Crystal  Space group  System  Functional  Remark  Result
one excess Ag atom in methyl-terminated silicate glass (SiCOH) having 2 methyl groups per 3 Si atoms  -  EF = E_CBM − Eg/2  DD-PBE0 on r²SCAN geometries  not checked against measurements; the glass is a bond-switching model  thermodynamically stable charge state 1 e
hydroxylated hexagonal La2O3(0001), with 10.0 OH per nm²  -  N atom (in C7H11HfN; bonded to 2 C and Hf; accepting 2 H bonds from O) of the adsorbed product of the step O-H* + O-Hf(C5H5)(NMe2)2* → (O)2Hf(C5H5)(NMe2)* + HNMe2 (earlier: HfCp(NMe2)3 binds at O-H and loses NMe2 as HNMe2), coverage 0.83 per nm²  r²SCAN+rVV10  one of several forms of this termination; the surface is metastable, as it has a lower form; the product may have lower forms  shortest N–C bond length 1.45 Å; longest N–C bond 1.46 Å; internuclear distance of the nitrogen-hafnium bond 2.12 Å; shortest d(H···A) of the accepted O–H···A hydrogen bonds 2.05 Å; vertical distance above the highest heavy atom of the adsorbate-free surface 1.8 Å
interstitial hydrogen in amorphous indium gallium magnesium oxide (In:Ga:Mg = 1:1:1)  -  EF at CBM, ½H₂ as reference state, 154-atom structure no. 6  HSE06 (relaxed in HSE06)  a learned potential made the glass; not checked against measurements  formation energy at the most stable site in charge state +1 -0.61 eV; formation energy of the charge -1 defect at its most stable site, with only hydrides counted in the -1 state 0.24 eV
a-InGaZnO₄ (cooling rate 3 K/ps)  -  Ga atom (bonded to 6 O; 3.79 Å from the defect) at interstitial H (charge +1; as a hydroxyl; nearest metals In at 2.6 Å, In at 2.6 Å, In at 2.6 Å, Zn at 2.7 Å and Zn at 3.0 Å)  r2SCAN  not checked against measurements; a learned potential made the glass; without the cell's charged background, about 0.2 eV higher per unit of positive charge; with the core hole its sign may differ  Ga 1s binding energy shift in the initial-state approximation, relative to the Ga mean in the pristine film 0.15 eV; Ga 1s binding energy shift in the initial-state approximation, relative to the same atom without the defect 0.10 eV
α-cristobalite SiO₂(101) surface with 4.9 single silanol groups/nm²  -  reaction Y-O-H* + SiMe3(NMe2) → Y-O-SiMe3* + HNMe2 (next cycle's ligand exchange; following O-H* + YCp3 → O-Y(C5H5)2* + CpH and then O-Y(C5H5)2* + H2O → O-Y(C5H5)(OH)* + CpH and then O-Y(C5H5)(OH)* + H2O → O-Y(OH)2* + CpH; the grafted Y is bonded to three O and one OH of the surface), calculated in a cell of 1.63 square nanometers  r²SCAN+rVV10  a surface group had already gained or lost an atom, unlike in the equation; the reference surface relaxed to a lower form; the starting fragment isn't quite the equation's  d_Si–O (newly formed bond, final state) 1.62 Å
cation-codoped polar orthorhombic ZrO₂ containing Al (3.12% of cation sites) and V (3.12% of cation sites)  -  unstressed, one Zr₃₀AlVO₆₄ SQS, uniform polarization inversion, SA-type oxygen displacement across the cation planes, Pbcm structure on the path  r2SCAN  not checked against measurements  energy barrier for polarization reversal 141.5 meV per formula unit; total energy change on polarization reversal with the dopant configuration frozen -3.1 meV per formula unit; spontaneous polarisation along c, taken as half the switched charge 77.0 μC/cm²
H diffusion along the coincidence interface between Ir (111) and the (0001) face of β-Si₃N₄  -  coincidence-site match of 25:3 surface cells, θ = 30°, Si₃N₄ strain 3.2%, 3.2%  RPBE  the same calculation in r2SCAN missed its lab check; an idealized interface; some host atoms leave their sites in the lowest form  total activation energy for diffusion along [1̄01] 1.26 eV; total activation energy for diffusion along [12̄1] 1.26 eV; change in diffusion activation energy from bulk to boundary (direction of lowest activation energy) 0.95 eV; Ea,gb(min) − Ea,bulk + ΔE_seg -0.94 eV
gas-phase abstraction Pt(CH3)2(cod) + O → Pt(cyclo[CH2CH2CHCHCH2CHCHCH])(CH3)2 + OH  -  cod: 1,5-cyclooctadiene  PW6B95-D3(BJ)//ωB97X-D3(BJ)  the same calculation in ωB97M-V missed its lab check on activation energies  H(TS) − H(separated reactants) at 298 K on the triplet (S = 1) surface -40.5 kJ mol⁻¹
amorphous form of In₂O₃  -  O atom (of a hydroxyl; neighbours In at 2.20 Å (which has 5 O), In at 2.27 Å (4 O), In at 2.27 Å (6 O); H at 1.028 Å; 1.03 Å from the defect) at interstitial H (charge -1; as a hydroxyl; nearest metals In at 2.5 Å, In at 2.6 Å, In at 2.8 Å, In at 2.9 Å and In at 3.3 Å)  LAK ΔSCF on r²SCAN geometries  a learned potential made the glass; it may ionize in a larger cell; metals trap two of the electrons, and in HSE06 such forms are almost never as stable as charge +1; without the cell's charged background, about 0.2 eV higher per unit of positive charge  O 1s XPS binding energy shift vs. the mean over O atoms in the defect-free film 0.91 eV
Ta₂AlC  P6₃/mmc  Sc diffusing by the vacancy mechanism, initial configuration Sc on Al site plus V(Al), ground-state pair has Sc shifted to the Ta site  RPBE on r²SCAN geometries  the same calculation in r2SCAN missed its lab check; diffusion in real samples may be far faster  activation energy of diffusion with equilibrium vacancies, referenced to bulk Al 3.70 eV
Mg-doped AlN in the planar-constrained layered hexagonal phase (6.25% cation substitution, compensating vacancies at 2.08% of N sites)  -  cell and ions relaxed to zero stress, single Al₄₅Mg₃N₄₇ SQS cell  PBEsol  not checked against measurements  cell parameter a 3.326 Å; lattice constant c 4.143 Å
HfO₂/N-incorporated SiO₂ on (001) silicon  -  Hf atom (bonded to 5 O at 2.09 to 2.49 Å and 2 N at 2.18 to 2.19 Å; 0.1 Å into the amorphous SiO2 from the SiO2/HfO2 interface nearest the channel's upper face) in a stack  r²SCAN ΔSCF on HSE06 geometries  atoms' shifts narrowly missed their lab check; one small model of the interface; a final state kept from drawing electrons into an empty level; the frozen core made Hf's shifts 21% too large in test molecules; includes this model's interface dipole  Hf 4f binding energy shift relative to the average inside the amorphous HfO₂ 0.38 eV
initially bare TiN(100), with N replaced by O at 11.2 per nm²  -  recoil ejection of Ti from the surface, 0.71 nm² slab at 0 K, Ti launched along the outward normal from 0.88 Å below the top atom, 5 bonds to substrate O  RPBE on r²SCAN geometries  not checked against measurements; the free atom's calculated spin isn't the real one's  energy to remove a neutral Ti atom to infinity without relaxation 5.48 eV
amorphous In-Ga-Zn oxide (In:Ga:Zn = 2:1:3)  -  O atom (bonded to 2 In and 2 Zn; 3.05 Å from the defect) at an O vacancy holding two H (charge 0; as two H on metals; the missing O was bonded to 1 Ga and 3 Zn; nearest metals Zn at 1.9 Å, Zn at 2.0 Å, Zn at 2.5 Å, Ga at 3.2 Å and Zn at 3.3 Å)  r2SCAN  such values missed their lab check; a learned potential made the glass  ¹⁷O quadrupolar coupling constant C_Q 2.80 MHz; asymmetry ηQ of the quadrupole coupling tensor 0.48
Br/GaAs(110) with 4.4 Br atoms nm⁻² adsorbed on the originally clean surface  -  simulation cell with a 1.35 nm² cross-section parallel to the surface  rev-vdW-DF2//r²SCAN+rVV10  a rebuilt layer, which a real surface needn't reach; r2SCAN+rVV10 missed its lab check on level shifts  ΔV_vac relative to the unmodified surface, referenced to the bulk-like potential in the slab interior 0.75 eV
B-O bond-breaking reaction in wet etching of borosilicate glass (modeled as a BF₂-OSi(OH)₃ cluster) by aqueous H₂PO₄⁻  -  3 extra explicit H2O, [etchant] = 1 M, associative alternative to the lowest pathway found  LC-ωPBE-D3(BJ)/SMD//B3LYP-D4  this method missed its lab check; rough, as a constrained structure stands in for a saddle  Δ‡G at 25 °C (greatest increase from the reactants or any preceding local minimum) 82.4 kJ mol⁻¹
a-Ga-Zn-O (cation ratio Ga:Zn = 1:5)  -  Zn atom (neighbours O at 1.96, 1.96 and 2.05 Å; H at 1.68 Å; nearest metal Zn at 2.61 Å; 1.68 Å from the defect) at an O vacancy holding one H (charge -1; as H on metal; the missing O was bonded to 4 Zn; nearest metals Zn at 1.6 Å, Zn at 1.7 Å, Zn at 1.7 Å, Zn at 2.2 Å and Zn at 3.5 Å)  LAK ΔSCF on r²SCAN geometries  not checked against measurements; a learned potential made the glass; metals trap two of the electrons, and in HSE06 such forms are almost never as stable as charge +1; without the cell's charged background, about 0.2 eV higher per unit of positive charge  Zn 2p XPS binding energy shift vs. the mean over Zn atoms in the defect-free film 0.34 eV
pristine Ir(111) slab  -  band of the bend of CH bonded to two C and Ru (mixed with the C-C stretch of CH bonded to two C and Ru; the 3rd highest in wavenumber of 5 such; 5 modes per cell) at the reacting site after the step Ru(EtCp)2 → C14H17Ru* + H* (Ru(EtCp)2 dissociates at a C-H bond of an ethyl's CH3), cell covering 1.0 square nanometres  r²SCAN+rVV10  such values missed their lab check in r2SCAN+rVV10; the product may have lower forms  intensity-weighted ⟨ν̃_harm⟩ 1053 cm-1; ω_harm (D in place of H) 801 cm-1
Ge(100)-p(2×2) (clean, buckled dimers)  -  band of the symmetric C-H stretch of CH3 bonded to N (the lower in wavenumber of 2 such; one mode per cell) at the reacting site after the step Hf(NEtMe)4 → Hf(NEtMe)3* + NEtMe*, cell covering 1.3 square nanometres  PBEsol  not checked against measurements; another conformer than in r2SCAN+rVV10; the product may have lower forms; rough, from few k-points  infrared band strength per cell, summed over the two in-plane axes 86 km/mol
HfSiO4  I41/amd  Pb on Hf's site  r²SCAN with HSE06 band edges  -  most positive thermodynamically stable charge state 0.00 e; lowest stable defect charge state -2 e
a-In-Zn-O (cation ratio In:Zn = 2:1)  -  In atom (bonded to 5 O at 2.07 to 2.50 Å), defect-free, melt-quenched sample 7  r²SCAN with semicore states  such values missed their lab check, which had only other elements; a learned potential made the glass  ¹¹⁵In quadrupolar coupling constant C_Q 211 MHz
Ni(CO)₄* → Ni(CO)₃* + CO* on the (111) face of NiSi, Ni/Si-terminated, with 3.5 CH₃ nm⁻² preadsorbed  -  1.16 nm² of surface per periodic cell  rev-vdW-DF2  this method missed its lab check on clean surfaces' barriers; the layer rearranges into a higher form than its reference, and a lower one may exist; it binds differently on the clean surface; the clean surface's value is doubtful  transition-state energy relative to that on the clean surface, both referenced to the gas phase 0.98 eV
a-Ga-Zn-O (cation ratio Ga:Zn = 5:1)  -  Ga atom (bonded to 4 O at 1.83 to 1.89 Å), defect-free, melt-quenched sample 7  LAK on r²SCAN geometries  such values missed their lab check; a learned potential made the glass  ⁷¹Ga quadrupole coupling constant (C_Q) -19.5 MHz
aminated monoclinic HfO2(001), with 3.8 bridging NH2 and 3.8 bridging OH per nm²  -  F atom (bonded to B; accepting an H bond from N, accepting an H bond from O) of intact adsorbed BF3, coverage 0.95 per nm²  r²SCAN ΔSCF on r²SCAN+rVV10 geometries  its lab check passed, but had no case like this; the surface is metastable, as it has a lower form  binding energy Eb of the fluorine 1s level with respect to the vacuum level of the surface without adsorbates (calibrated to one measured line) 690.68 eV